Formula & Symmetry & Case & Method & Remark & Result \\
\hline
bare (001) surface of monoclinic HfO2 & - & Cl atom (bonded to B, and to 2 Hf of the surface; one of 2 alike) of intact adsorbed BCl3, θ = 0.95 nm⁻² & PBEsol ΔSCF on r2SCAN+rVV10 geometries & its lab check passed, but had no case like this; the surface is metastable, as it has a lower form; at best metastable, as a reacted form is lower; a bond of the surface opens & core-level Cl 2p3/2 binding energy (from the vacuum level of the adsorbate-free surface, calibrated to one measured line) 205.21 eV \\
α-Al2O3 & R-3c & C on O's site next to Mg on Al's site, charge -1, spin 1, about C1 symmetry, nucleus: O with 4 Al at 1.85 to 1.97 Å, 2.69 Å from the atom with the most spin & r2SCAN on HSE06 geometries & - & quadrupole coupling eQVzz/h of ¹⁷O 2.09 MHz; net spin on the atom (in its Voronoi cell) 0.044 electrons \\
A-lanthanum sesquioxide & - & Pt_La defect & r2SCAN & - & distance from the Pt atom to its nearest neighbour, O (charge -3) 2.02 Å; displacement of the Pt atom from the lattice site (charge -3) 1.26 Å \\
amorphous In-Ga oxide (In:Ga = 2:1) & - & O atom (bonded to 3 In; to 2 In and 1 Ga without the defect; 1.81 Å from the defect) at interstitial H (charge -1; as a hydroxyl; nearest metals In at 2.4 Å, In at 2.5 Å, In at 2.5 Å, In at 2.6 Å and Ga at 3.0 Å) & r2SCAN & such values missed their lab check; a learned potential made the glass; metals trap two of the electrons, and in HSE06 such forms are almost never as stable as charge +1; includes a lasting rearrangement of the glass & quadrupole coupling C_Q of ¹⁷O 5.01 MHz; field-gradient asymmetry η 0.60 \\